Calculated properties

| compound | symmetry | method | density of states within about 0.2 eV of the Fermi level [states/eV per atom] | mean Fermi velocity [10⁵ m/s] |
|---|---|---|---|---|
| As2 Ge1 Pb1 | P-4m2 | HSE06 | 0.299 | 7.135 |